First-principles data

orthorhombic Ag-Zn-Al compound Ag₅ZnAl₆ in #65 / DFT-r2SCAN / width of hyperbolic range 0.00 eV / mean interband ε2 from 800 to 2500 nm 53
orthorhombic lanthanum nickel hafnium sulfide (La₂NiHfS₅) in #36 / DFT-HSE06 / calculated band gap 0.4 eV
triclinic C₈H₁₄O₁₂Zn in #2 / r2SCAN+rVV10 / mean Bader basin volume (Zn) 8.8 Å³ / mean Bader basin volume (H) 2.9 Å³ / mean Bader basin volume (C) 7.8 Å³ / mean Bader basin volume (O) 15.5 Å³
monoclinic francium neptunium chloride (Fr₃NpCl₆) in #12 / r2SCAN+rVV10 / formation energy -2.4 eV per atom